Calculations on B_Si at the vacancy-type Frank partial in Si (space group Fd-3m, #227) (Burgers vector 1/3⟨111⟩, line along ⟨110⟩, fault plane (111), core structure: 5/7 ring, with every atom fourfold, one defect per 15.4 Å of line) with HSE06 on r2SCAN geometries (remark: the same calculation in r2SCAN missed its lab check) yield a binding energy to the dislocation in charge state -1 (positive = attractive) of 0.74 eV.

With optB88-vdW//rev-vdW-DF2, we obtain for adsorbed H atom on IrSi(011) (setting b < a < c) with Si termination and a precoverage of 4.4 PF3 per nm² (1.57 nm² of surface per periodic cell) (remark: the same calculation in rev-vdW-DF2 missed its lab check on clean surfaces) a ΔE_form, H2(g) reference of -0.29 eV and an adsorption energy difference from the bare surface (positive if weaker) of 0.00 eV.

Calculations on the reaction MoO2F2* → MoO2F* + F* on Mo(110) precovered with 10.7 NH per nm² (1.12 nm² cell) with harmonic transition-state theory on optB88-vdW//rev-vdW-DF2 (remark: the same calculation in rev-vdW-DF2 missed its lab check on clean surfaces' barriers; the layer rearranges into a higher form than its reference, and a lower one may exist; the barrier may be too high, as the path starts above the reactants' lowest state; may be too fast, as any rise to the separated fragments isn't counted) yield a 200 °C forward rate constant, log10(k/s⁻¹) of 3.4, a 300 °C forward rate constant, log10(k/s⁻¹) of 5.1 and a 400 °C forward rate constant, log10(k/s⁻¹) of 6.3.

Calculations on the reaction Ru(acac)2(CO)2* → Ru(acac)2(CO)* + CO* on Ru(10-15) precovered with 4.1 CH3 per nm² (1.69 nm² cell, acac: acetylacetonate) with RPBE//rev-vdW-DF2 (remark: the reactant is unbound in this method, so this means little) yield an activation barrier relative to the adsorbed reactant of 0.02 eV.

Calculations on BAs (space group F-43m, #216) (one-dimensional strain normal to (110), laterally clamped) with DFT-PBEsol yield a true stress at 1.2% tensile strain of 3.76 GPa, a true stress at 3% tensile strain of 8.84 GPa, a true stress at 6% tensile strain of 16.1 GPa, a true stress at 9% tensile strain of 21.9 GPa, a true stress at 12% tensile strain of 26.3 GPa and a true stress at 15% tensile strain of 29.6 GPa.

Calculations on one P atom on free-standing monolayer 1H-MoS2 with two S vacancies, one in each face and as close as they can be (at the transition state for passing through) with r2SCAN+rVV10 (remark: bonds of the sheet break open) yield a magnetic moment from the integrated net spin density of 1 Bohr magnetons.

Calculations on gaseous AlCl3(py) (name: trichloro(pyridine)aluminium) with binary-encounter-Bethe (BEB) theory on G0W0 levels//ωB97X-D3(BJ) (remark: not checked against measurements) yield an electron energy at the ionization cross section maximum of 70 eV.

With DD-PBE0 on HSE06 geometries, we obtain for Mg on Zr's site next to Ta on Zr's site in monoclinic ZrO2 (space group P21/c) (charge -2, spin 1/2, about C1 symmetry, nucleus: Mg with 6 O at 2.04 to 2.28 Å, part of the defect, 3.17 Å from the atom with the most spin) (remark: the isotropic part lacks core polarization) a ²⁵Mg Fermi contact term a_iso of -1.13 MHz and a ²⁵Mg axial hyperfine parameter b (A∥ = a + 2b) of -0.13 MHz.

Calculations on the vacancy-Y pair (VAl–YAl) in AlN (charge -2, spin 1/2, about Cs symmetry, nucleus: N with 4 Al at 1.88 to 1.91 Å, 2.88 Å from the atom with the most spin, mean of 2 alike) with r2SCAN on HSE06 geometries yield an e²Qq/h (¹⁴N) of -0.07 MHz and a ∫(ρ↑ − ρ↓) dV over the atom's Voronoi cell of 0.031 electrons.

With DFT-HSE06, we obtain for Al_Se in free-standing monolayer 1T-PtSe2 a stable charge state, max. of 1 e and a most negative stable charge state of -1 e.

Calculations on the band of the Si-O stretch of OH bonded to Si (mixed with the motion of the slab's own bonds; the lower in wavenumber of 2 such; one mode per cell) at the reacting site before the step O-HfCl3* + N2H4 → O-HfCl2(NHNH2)* + HCl (earlier: HfCl4 binds at O-H and loses Cl as HCl) on α-cristobalite SiO2(101) with 4.9 single silanols per nm² (1.6 nm² cell) with DFT-PBEsol yield an average length of the stretching bonds of 1.643 Å.

With ωB97M-V/SMD//B3LYP-D4, we obtain for the attack of OH⁻(aq) that breaks the Ti–O bond of Ti(OSiH3)2(OH)-OSiH3 (a cluster representing titanium silicate) (reactants plus 3 explicit H2O, etchant conc. 1 M, hydrolysis route) (remark: this method missed its lab check; includes the metal's uptake of water; the metal may hold too few waters; forms with a further bridge, which can be much lower, were left out) an electronic energy of the reactant complex relative to the isolated reactants of -126.9 kJ mol⁻¹, an electronic energy of the Ti–O bond-breaking TS with respect to the isolated reactants of -94.7 kJ mol⁻¹ and a ΔE_elec of the product complex vs. separated reactants of -104.0 kJ mol⁻¹.

Calculations on C on O's site with added H near the interface of amorphous HfO2 on amorphous InGaZn4O7 (3.7 Å into the amorphous InGaZn4O7 from interface 1) with DFT-r2SCAN (remark: one site in one model; shallow levels aren't counted; the passivant doesn't stay bonded at the defect; includes a wider rearrangement of the stack) yield a thermodynamically stable charge state for all Fermi levels in the gap of amorphous InGaZn4O7 of 5 e.

With HSE06 (partly with r2SCAN force constants) + T-matrix, we obtain for a substitutional Ru impurity at the Si site (RuSi) in 4H-SiC (4H, hexagonal silicon site, neutral charge state) (remark: not checked against measurements; from a small supercell, whose images affect the defect strongly) a lowest resonance frequency of phonon scattering from scattering phase shifts, sharp and broad resonances alike of 4.5 THz.

Calculations on a freestanding 1.7-nm-thick (100)-oriented thin film of AuAl2 (space group Fm-3m, #225) (11-atomic-layer slab, Al termination on both surfaces, 300 K, current ∥ [001]) with PBEsol on rescaled r2SCAN geometries (remark: not checked against measurements) yield a ballistic-limit G/W (chemical potential shift Δμ = -0.2 eV) of 18.1 G₀/nm, a ballistic-limit G/W (chemical potential shift Δμ = -0.1 eV) of 18.4 G₀/nm, a ballistic-limit G/W (chemical potential shift Δμ = +0.1 eV) of 16.4 G₀/nm and a ballistic-limit G/W (chemical potential shift Δμ = +0.2 eV) of 16.0 G₀/nm.

With HISS, we obtain for Ga on Si's site near the interface of amorphous SiO2 on amorphous InGaZnO4 (model 2) (0.6 Å into the amorphous SiO2 from interface 1, at a site bonded to 4 O, Fermi level at the VBM of amorphous InGaZnO4, against α-Ga and Si) (remark: one site in one model; a hybrid's energy for a metal is a doubtful reference; not checked against measurements) an E_form(q = 0) of 5.34 eV and an E_form(q = -1) of 6.71 eV.

With LAK on r2SCAN geometries, we obtain for an In atom (bonded to 5 O; 3.67 Å from the defect) at an O vacancy with one H 2.8 Å away (charge -1; as H on metal; the missing O was bonded to 3 In; the metals nearest to the vacant site are In at 1.6 Å, In at 1.8 Å, In at 2.3 Å, In at 3.2 Å and Ga at 3.6 Å) in In-Ga-Zn oxide (amorphous, 3:1:1 metal atomic ratio) (remark: such values missed their lab check, which had only other elements; a learned potential made the glass; it may ionize in a larger cell; metals trap two of the electrons, and in HSE06 such forms are almost never as stable as charge +1) a C_Q(¹¹⁵In) of 291 MHz.

Calculations on B diffusion along the Σ11 (113)[1-10] symmetric tilt grain boundary in bcc W with DFT-r2SCAN (remark: this method missed its lab check) yield a diffusion activation energy along [1-10], including any defect formation of 2.32 eV, a diffusion activation energy along [33-2], including any defect formation of 5.62 eV, an activation energy difference relative to bulk diffusion, along the easiest direction of 0.63 eV and a difference between grain-boundary and bulk activation energies plus segregation energy (lowest-barrier direction) of -3.85 eV.

Calculations on a substitutional Mn impurity at the Si site (MnSi) in sinoite (Si2N2O) (charge -1, spin 2, about C1 symmetry, nucleus: Si with 1 O at 1.64 Å and 3 N at 1.68 to 1.74 Å, 3.16 Å from the atom with the most spin) with DD-PBE0 on HSE06 geometries yield a ∫(ρ↑ − ρ↓) dV over the atom's Voronoi cell of 0.009 electrons.

With rev-vdW-DF2, we obtain for CH2CH(CH)O(a) → CHCH(CH)O(a) + H(a) on the Ir(100) facet (remark: this method missed its lab check) an activation barrier relative to the adsorbed reactant of 0.67 eV.

With r2SCAN with half a core hole, we obtain for an O atom (of a hydroxyl; neighbours Ga at 1.91 Å (which has 5 O), Ga at 2.08 Å (5 O), In at 2.52 Å (6 O); H at 0.978 Å; 0.98 Å from the defect) at interstitial H (charge +1; as a hydroxyl; nearest metals Ga at 2.4 Å, In at 2.4 Å, Ga at 2.6 Å, Ga at 2.6 Å and In at 2.8 Å) in a-In-Ga-O (cation ratio In:Ga = 2:1) (spectral broadening 1 eV, measured ZnO peak used as the energy calibration standard) (remark: such values missed their lab check; a learned potential made the glass; includes a lasting rearrangement of the glass) a X-ray absorption onset E_onset at the O K edge (0.25 Mb criterion) of 534.09 eV, an O K-edge XAS intensity-weighted average energy (IWAE, 528–548 eV) of 540.19 eV, an O K-edge NEXAFS peak position (1st of 2) of 537.2 eV and an energy of the 2nd of 2 peaks in the O K-edge XANES of 541.2 eV.

Calculations on the MoBr4···CH3CH(CH3)OH reactant complex on the gas-phase protonolysis pathway to Mo(CH3CH(CH3)O)Br3 + HBr (spin multiplicity 3) with ωB97X-D3(BJ) yield a H-Br bond distance (bond that forms during the reaction) of 2.72 Å and a H-Br Mayer bond order (bond formed by the reaction) of 0.00.

Calculations on the second transition state in the aqueous cleavage of the Ge-Ge bond of GeH3-GeH3 (a cluster model of germanium) by water (helped by H3PO4) (3 further explicit waters, etchant at 1 mol/L, direct path with no adduct; at this point: 2 H transfers) with ωB97M-V/SMD//B3LYP-D4 yield a central Ge atomic charge (IAO) of 0.84 e and a partial charge on the leaving germanium from intrinsic atomic orbital analysis of -0.18 e.

With DD-r2SCAN + one-dimensional multiphonon theory with HSE06 coupling, we obtain for a substitutional As impurity at the O site (AsO) in corundum (Al2O3) (spin state with total moment 0 μB for defect charge +3 and 1 μB for defect charge +2, metastable form of the defect at charge +2) (remark: it has rearranged away from the named sites; one charge is never the lowest (negative U); from an extrapolated curve; other routes probably dominate; depends on where the coupling is taken; such values missed their lab check badly, and real capture can be far faster) a direct multiphonon electron capture cross-section at 300 K, charge state +3 of 1.3e-23 cm².